Computed values

compound, space group, case, theory, result
AgAsSe2, R-3m, -, G0W0 from r2SCAN, "inelastic lifetime τ of 2 eV electrons in the G0W0 approximation 21.6 fs; hot-electron inelastic mean free path at 2 eV calculated with G0W0 15.1 nm; hot-electron inelastic mean free path at 5 eV calculated with G0W0 2.2 nm; G0W0 hole lifetime at 2 eV 18.8 fs; hole λ_inel (2 eV, G₀W₀) 14.2 nm"
hexagonal Pd2Ge, P-62m, -, G0W0 from r2SCAN, "inelastic lifetime τ of 2 eV electrons in the G0W0 approximation 17.1 fs; hot-electron inelastic mean free path at 2 eV calculated with G0W0 10.7 nm; hot-electron inelastic mean free path at 5 eV calculated with G0W0 2.0 nm; G0W0 hole lifetime at 2 eV 17.5 fs; hole λ_inel (2 eV, G₀W₀) 1.7 nm"
V-Ir-Be compound VIrBe4, F-43m, start: r²SCAN, G0W0 from r2SCAN, "inelastic lifetime τ of 2 eV electrons in the G0W0 approximation 2.13 fs; hot-electron inelastic mean free path at 2 eV calculated with G0W0 1.1 nm; G0W0 hole lifetime at 2 eV 10.1 fs; hole λ_inel (2 eV, G₀W₀) 2.6 nm; hot-electron inelastic mean free path at 5 eV calculated with G0W0 0.9 nm"
Zr2Ni2In, P4/mbm, -, G0W0 from r2SCAN, "inelastic lifetime τ of 2 eV electrons in the G0W0 approximation 7.8 fs; hot-electron inelastic mean free path at 2 eV calculated with G0W0 1.9 nm; hot-electron inelastic mean free path at 5 eV calculated with G0W0 0.6 nm; G0W0 hole lifetime at 2 eV 6.1 fs; hole λ_inel (2 eV, G₀W₀) 0.6 nm"
chromium silicide Cr5Si, Cmmm, -, G0W0 from r2SCAN, "inelastic lifetime τ of 2 eV electrons in the G0W0 approximation 3.6 fs; hot-electron inelastic mean free path at 2 eV calculated with G0W0 0.54 nm; hot-electron inelastic mean free path at 5 eV calculated with G0W0 0.7 nm; G0W0 hole lifetime at 2 eV 8.3 fs; hole λ_inel (2 eV, G₀W₀) 1.3 nm"
Nb-Au-Al compound Nb2AuAl3, P6_3/mmc, -, G0W0 from r2SCAN, "inelastic lifetime τ of 2 eV electrons in the G0W0 approximation 7.9 fs; hot-electron inelastic mean free path at 2 eV calculated with G0W0 2.5 nm; hot-electron inelastic mean free path at 5 eV calculated with G0W0 1.0 nm; G0W0 hole lifetime at 2 eV 6.6 fs; hole λ_inel (2 eV, G₀W₀) 2.09 nm"
Sc3SnB, Pm-3m, -, G0W0 from r2SCAN, "inelastic lifetime τ of 2 eV electrons in the G0W0 approximation 6.55 fs; hot-electron inelastic mean free path at 2 eV calculated with G0W0 1.3 nm; hot-electron inelastic mean free path at 5 eV calculated with G0W0 0.3 nm; G0W0 hole lifetime at 2 eV 4.3 fs; hole λ_inel (2 eV, G₀W₀) 2.2 nm"
MgPt2Zn4, P42/mnm, start: r²SCAN, G0W0 from r2SCAN, "inelastic lifetime τ of 2 eV electrons in the G0W0 approximation 11.7 fs; hot-electron inelastic mean free path at 2 eV calculated with G0W0 8.8 nm; G0W0 hole lifetime at 2 eV 11.1 fs; hole λ_inel (2 eV, G₀W₀) 3.4 nm; hot-electron inelastic mean free path at 5 eV calculated with G0W0 2.29 nm"
Y-Nb-Al compound YNb2Al4, I4/mmm, -, G0W0 from r2SCAN, "inelastic lifetime τ of 2 eV electrons in the G0W0 approximation 7.1 fs; hot-electron inelastic mean free path at 2 eV calculated with G0W0 4.0 nm; hot-electron inelastic mean free path at 5 eV calculated with G0W0 0.9 nm; G0W0 hole lifetime at 2 eV 4.0 fs; hole λ_inel (2 eV, G₀W₀) 1.2 nm"
1T-hafnium ditelluride, P-3m1, -, G0W0 from r2SCAN, "inelastic lifetime τ of 2 eV electrons in the G0W0 approximation 5.0 fs; hot-electron inelastic mean free path at 2 eV calculated with G0W0 1.58 nm; hot-electron inelastic mean free path at 5 eV calculated with G0W0 1.7 nm; G0W0 hole lifetime at 2 eV 7.2 fs; hole λ_inel (2 eV, G₀W₀) 3.4 nm"
InHf4N3, P63/mmc, -, G0W0 from r2SCAN, "inelastic lifetime τ of 2 eV electrons in the G0W0 approximation 8.9 fs; hot-electron inelastic mean free path at 2 eV calculated with G0W0 4.7 nm; hot-electron inelastic mean free path at 5 eV calculated with G0W0 0.7 nm; G0W0 hole lifetime at 2 eV 8.7 fs; hole λ_inel (2 eV, G₀W₀) 4.0 nm"
γ-titanium aluminide, P4/mmm, start: r²SCAN, G0W0 from r2SCAN, "inelastic lifetime τ of 2 eV electrons in the G0W0 approximation 4.1 fs; hot-electron inelastic mean free path at 2 eV calculated with G0W0 1.6 nm; G0W0 hole lifetime at 2 eV 4.1 fs; hole λ_inel (2 eV, G₀W₀) 2.0 nm; hot-electron inelastic mean free path at 5 eV calculated with G0W0 0.7 nm"